Calculated properties

ZnTe(110) (F-43m) on a GeTe(110) (Fm-3m) substrate by r2SCAN+rVV10 -> work of separation 0.635 J m-2, closest atomic contact across the interface 2.72 Å, interface dipole potential 0.144 eV
GaAs(110) (F-43m) on a RuSb₂(110) (Pnnm) substrate by r2SCAN+rVV10 -> work of separation 0.737 J m-2, closest atomic contact across the interface 2.53 Å, interface dipole potential 0.325 eV
InAs₀.₉₃₇₅Sb₀.₀₆₂₅–In₀.₄₃₇₅Al₀.₅₆₂₅As₀.₈₇₅Sb₀.₁₂₅ heterointerface grown on GaSb(001) by HSE06 with spin–orbit coupling -> CBO (In₀.₄₃₇₅Al₀.₅₆₂₅As₀.₈₇₅Sb₀.₁₂₅ relative to InAs₀.₉₃₇₅Sb₀.₀₆₂₅) 0.669 eV, VBO (InAs₀.₉₃₇₅Sb₀.₀₆₂₅ relative to In₀.₄₃₇₅Al₀.₅₆₂₅As₀.₈₇₅Sb₀.₁₂₅) 0.0613 eV, calculated band gap of InAs₀.₉₃₇₅Sb₀.₀₆₂₅ 0.208 eV, calculated band gap of In₀.₄₃₇₅Al₀.₅₆₂₅As₀.₈₇₅Sb₀.₁₂₅ 0.938 eV
Ag(110)/monolayer MoTe₂ junction by r2SCAN+rVV10 with HSE06 band edges (remark: this method failed a lab check: a barrier's change between two contacts, against spectra) -> n-type Schottky barrier 0.404 eV, p-type Schottky barrier 0.972 eV
CdS(100) (F-43m)/MoTe₂(0001) (P6₃/mmc) heterojunction by r2SCAN+rVV10 with HSE06 band edges -> VBO (CdS relative to MoTe₂) -0.692 eV, CBO (CdS relative to MoTe₂) 0.210 eV [experiment: the interface of MoTe2 with CdS (wurtzite): valence band offset 0.9 eV (MoTe2's edge is the higher, textured CdS(0001) film on MoTe2(0001), photoemission)]
Pm-3m CsCl(110) on Pbam Ca2SnO4(010) by r2SCAN+rVV10 with HSE06 band edges -> VBO (CsCl relative to Ca₂SnO₄) -0.967 eV, CBO (CsCl relative to Ca₂SnO₄) 1.15 eV
NaF(100) (Fm-3m) on an AlN(10-10) (P6₃mc) substrate by r2SCAN+rVV10 -> work of separation 1.24 J m-2, closest atomic contact across the interface 1.83 Å, interface dipole potential -3.20 eV
CdF₂(111) (Fm-3m)/ZnS(111)A (F-43m) heterojunction, fit 2 by r2SCAN+rVV10 with HSE06 band edges -> VBO (CdF₂ relative to ZnS) -3.61 eV, CBO (CdF₂ relative to ZnS) -1.79 eV